Computed values

hybrid DFT (HSE06) run on monoclinic hafnium dioxide (space group P21/c), interstitial carbon atom, μ_tot(q = +4) = 0 μB, μ_tot(q = +3) = 1 μB, q = +3 in a metastable atomic configuration (remark: one charge is never the lowest (negative U)) finished: transition level above valence band (+4/+3) = 4.51 eV, transition level below conduction band (+4/+3) = 1.21 eV
hybrid DFT (HSE06) run on diamond cubic Si (space group Fd-3m), Sn on Si's site next to interstitial H, net spin 0 μB at charge +1 and 1 μB at charge 0, in a metastable form at charge 0 (remark: one charge is never the lowest (negative U)) finished: transition level above valence band (+1/0) = 1.05 eV, transition level below conduction band (+1/0) = 0.09 eV
DD-RSH-CAM run on beta-yttrium(III) fluoride, germanium-on-yttrium substitution (remark: the carriers may be the host's own; a charge may not be stable; the host's gap may be too wide; this method missed its lab check) finished: transition level above valence band (-2/-3) = 11.62 eV, transition level below conduction band (-2/-3) = 1.95 eV
hybrid DFT (HSE06) run on substitutional Pd on the Mo site in freestanding 2H-MoSe2 monolayer (remark: such values missed their lab check) finished: transition level above valence band (+1/0) = 0.45 eV, transition level below conduction band (+1/0) = 1.53 eV, transition level relative to the vacuum level (+1/0) = -5.27 eV, transition level above valence band (0/-1) = 1.34 eV, transition level below conduction band (0/-1) = 0.64 eV, transition level relative to the vacuum level (0/-1) = -4.39 eV
hybrid DFT (HSE06) run on substitutional F on the Te site in freestanding 2H-MoTe2 monolayer (remark: such values missed their lab check) finished: transition level above valence band (+1/0) = 0.64 eV, transition level below conduction band (+1/0) = 0.93 eV, transition level relative to the vacuum level (+1/0) = -4.57 eV, transition level above valence band (0/-1) = 1.43 eV, transition level below conduction band (0/-1) = 0.14 eV, transition level relative to the vacuum level (0/-1) = -3.79 eV
DFT (r2SCAN) run on wurtzite AlN (space group P63mc), C on N's site, in its lowest form at each charge (remark: not checked against measurements) finished: transition level above valence band (+1/0) = 0.26 eV, pressure coefficient of the transition level's height above the valence band (+1/0) = -5 meV/GPa, pressure coefficient of the transition level's depth below the conduction band (+1/0) = 47 meV/GPa
DD-RSH-CAM run on fluorite calcium difluoride, hydrogen-on-fluorine substitution (remark: the host's gap may be too wide) finished: transition level above valence band (+2/0) = 7.49 eV, transition level below conduction band (+2/0) = 5.85 eV, transition level above valence band (0/-2) = 12.34 eV, transition level below conduction band (0/-2) = 1.00 eV
hybrid DFT (HSE06) run on substrate-free 1L 2H-WS2 with one Br adatom (remark: a charge is only barely stable; such values missed their lab check) finished: transition level above valence band (+1/0) = 0.06 eV, transition level below conduction band (+1/0) = 2.30 eV, transition level relative to the vacuum level (+1/0) = -6.05 eV
HSE06 on r²SCAN geometries run on an extra Tl atom in organosilicate glass (SiCOH) with CH2 as a quarter of its bridges, mean over cells' lowest sites (remark: not checked against measurements; the glass is a bond-switching model; a charge between them is left out, as it didn't stay on the guest) finished: transition level above valence band (+3/+1) = 0.57 eV
hybrid DFT (HSE06) run on α-quartz GeO2 (space group P3121), As on O's site (remark: a charge may not be stable; the host's gap may be too narrow; not checked against measurements) finished: transition level above valence band (+4/+3) = 1.40 eV, transition level below conduction band (+4/+3) = 4.45 eV
DFT (r2SCAN) run on ZB gallium monoarsenide, titanium-on-gallium substitution, total spin moment of 0 μB in the +1 charge state and 1 μB in the 0 charge state (remark: this method missed its lab check) finished: transition level above valence band (+1/0) = 0.38 eV, transition level below conduction band (+1/0) = 0.58 eV [observed: GaAs (F-43m): defect level above the valence band = 0.6 eV (for Ti, donor, Ti3+/Ti4+, Ga site, capacitance spectroscopy), defect level below the conduction band = 1 eV (for Ti, donor, substitutional, DLTS and capacitance transient)]
r²SCAN with HSE06 band edges run on IGZO (space group R3m), manganese-on-zinc substitution (remark: less sure for a partly filled d or f shell; an unsure finite-size correction; the host's gap may be too narrow; this method missed its lab check) finished: transition level above valence band (+3/+2) = 0.86 eV, transition level below conduction band (+3/+2) = 2.16 eV
DD-RSH-CAM run on hafnium zirconate (space group Cmmm), interstitial hydrogen atom (remark: a lower state may be missing; the carriers may be the host's own; this method missed its lab check) finished: transition level above valence band (+1/-1) = 5.02 eV, transition level below conduction band (+1/-1) = 1.43 eV
r²SCAN+rVV10 run on Hf-substitutional Cu in freestanding ML 1T-HfS2 (remark: such values missed their lab check) finished: transition level above valence band (+1/0) = 0.08 eV, transition level below conduction band (+1/0) = 1.55 eV, transition level relative to the vacuum level (+1/0) = -6.63 eV, transition level above valence band (0/-1) = 0.31 eV, transition level below conduction band (0/-1) = 1.31 eV, transition level relative to the vacuum level (0/-1) = -6.40 eV
G₀W₀@r²SCAN + r²SCAN relaxation energies run on 3C-carborundum (space group F-43m), erbium-on-carbon substitution (remark: an unsure finite-size correction; not converged with the cell's size; not checked against measurements; 4f levels left out) finished: transition level above valence band (+4/+3) = 0.25 eV, transition level above valence band (+3/+2) = 1.11 eV
r²SCAN with HSE06 band edges run on c-boron monophosphide, yttrium-on-boron substitution (remark: not converged with the cell's size; less sure for a partly filled d or f shell) finished: transition level above valence band (+2/+1) = 0.32 eV, transition level below conduction band (+2/+1) = 1.64 eV
DD-RSH-CAM run on h-BN (space group P63/mmc), vanadium (V, which isn't a vacancy) on B's site (remark: less sure for a partly filled d or f shell; a charge may not be stable; this method missed its lab check) finished: transition level above valence band (-1/-2) = 6.45 eV, transition level below conduction band (-1/-2) = 0.28 eV
r²SCAN+rVV10 with spin–orbit coupling run on substitutional Re on the Mo site in freestanding 2H-MoS2 monolayer (remark: such values missed their lab check) finished: transition level above valence band (0/-1) = 2.06 eV, transition level below conduction band (0/-1) = -0.33 eV, transition level relative to the vacuum level (0/-1) = -4.07 eV
DD-r²SCAN run on bixbyite indium sesquioxide (space group Ia-3), sulfur-on-oxygen substitution, total spin moment of 0 μB in the +2 charge state and 1 μB in the +1 charge state (remark: one charge is never the lowest (negative U)) finished: transition level above valence band (+2/+1) = 2.46 eV, transition level below conduction band (+2/+1) = 1.06 eV
HSE06 + a hydrogenic model with r²SCAN's band mass run on CuAu-ordered GaAlAs2 (space group P-4m2), Te on As's site, an ordered alloy (remark: not converged with the cell's size; this method missed its lab check) finished: transition level above valence band (+1/0) = 1.83 eV, transition level below conduction band (+1/0) = 0.02 eV
hybrid DFT (HSE06) run on wurtzite gallium mononitride, interstitial gold atom, lowest-energy configuration for each charge state (remark: not checked against measurements) finished: transition level above valence band (+1/0) = 3.18 eV, pressure coefficient of the transition level's height above the valence band (+1/0) = 7 meV/GPa, pressure coefficient of the transition level's depth below the conduction band (+1/0) = 31 meV/GPa
hybrid DFT (HSE06) run on alpha-quartz silicon(IV) oxide (space group P3221), hydrogen–fluorine defect pair (H(i)–F(O)), lowest-energy configuration for each charge state (remark: the pair may not be bound; not checked against measurements) finished: transition level above valence band (+2/0) = 2.88 eV, pressure coefficient of the transition level's height above the valence band (+2/0) = 115 meV/GPa, pressure coefficient of the transition level's depth below the conduction band (+2/0) = -10 meV/GPa
hybrid DFT (HSE06) run on beta-trisilicon tetranitride (space group P63/m), phosphorus–oxygen defect pair (P(Si)–O(N)), lowest-energy configuration for each charge state (remark: not checked against measurements) finished: transition level above valence band (0/-2) = 4.53 eV, pressure coefficient of the transition level's height above the valence band (0/-2) = 16 meV/GPa, pressure coefficient of the transition level's depth below the conduction band (0/-2) = -2 meV/GPa
rev-vdW-DF2 run on substitutional Zr–Se vacancy complex, with Zr at the W site, in freestanding monolayer 2H-WSe2 (remark: such values missed their lab check) finished: transition level above valence band (-1/-2) = 1.34 eV, transition level below conduction band (-1/-2) = 0.26 eV, transition level relative to the vacuum level (-1/-2) = -3.97 eV
DFT (r2SCAN) run on single interstitial Ni atom in a-Si3N4, lowest-energy site per supercell, averaged over supercells (remark: not checked against measurements; a learned potential made the glass; the guest binds to a flaw of the glass in some cells; charge or spin leaves the guest in some cells) finished: transition level above valence band (0/-1) = 2.20 eV
hybrid DFT (HSE06) run on amorphous gallium zinc oxide (1:2 Ga:Zn) with one O replaced by N, O site with Ga–O = 1.92 Å and Zn–O = 1.96, 1.99, 2.09 Å before defect formation (remark: a learned potential made the glass; not checked against measurements, and a related check on crystals missed; one site in one model) finished: transition level above valence band (+1/-1) = 1.16 eV
DD-PBE0 on r²SCAN geometries run on single interstitial Sb atom in a-Al2O3, lowest-energy site per supercell, averaged over supercells (remark: not checked against measurements; a learned potential made the glass) finished: transition level above valence band (+3/+1) = 3.67 eV, transition level above valence band (+1/-1) = 4.79 eV
DD-RSH-CAM run on rocksalt magnesium monoxide, interstitial arsenic atom (remark: a lower state may be missing; an unsure finite-size correction; the carriers may be the host's own; a charge may not be stable; the host's gap may be too wide; the guest may have taken a host atom's site; this method missed its lab check) finished: transition level above valence band (+5/+3) = 1.37 eV, transition level below conduction band (+5/+3) = 7.16 eV
DD-r²SCAN run on θ-aluminium oxide (space group C2/m), hafnium-on-aluminum substitution, lowest-energy configuration for each charge state (remark: not checked against measurements) finished: transition level above valence band (0/-1) = 7.24 eV, pressure coefficient of the transition level's height above the valence band (0/-1) = 5 meV/GPa, pressure coefficient of the transition level's depth below the conduction band (0/-1) = 40 meV/GPa
DFT (r2SCAN) run on a-InGaZnO (In:Ga:Zn = 1:4:1) with one O atom replaced by N, on a host O site, original nearest neighbours Ga (1.82 Å), Ga (1.83 Å) and Zn (2.02 Å) (remark: a learned potential made the glass; not checked against measurements, and a related check on crystals missed; one site in one model; includes a lasting rearrangement of the glass; in a larger cell the conduction band may take its electrons) finished: transition level above valence band (+1/-1) = 1.06 eV
rev-vdW-DF2 run on interstitial C inside the layer in free-standing monolayer InSe (remark: the same atoms are lower as another defect; such values missed their lab check) finished: transition level above valence band (+1/0) = 0.32 eV, transition level below conduction band (+1/0) = 1.14 eV, transition level relative to the vacuum level (+1/0) = -5.84 eV, transition level above valence band (0/-1) = 1.48 eV, transition level below conduction band (0/-1) = -0.02 eV, transition level relative to the vacuum level (0/-1) = -4.68 eV
hybrid DFT (HSE06) run on orthorhombic antimony(III) selenide (space group Pnma), erbium-on-antimony substitution, at the 4c position, 6 × Se at ⟨d⟩ = 2.95 Å (remark: the carriers may be the host's own; 4f levels left out) finished: transition level above valence band (+2/0) = 0.32 eV, transition level below conduction band (+2/0) = 1.15 eV